Calculated properties

- Mn2CdO3 (space group P-3m1): G0W0@HSE06 least direct gap within one spin by G0W0 from HSE06 2.07 eV, splitting of the conduction edge between the spins by G0W0 from HSE06 0.00 eV, band gap by G0W0 from HSE06 2.07 eV, splitting of the valence edge between the spins by G0W0 from HSE06 0.00 eV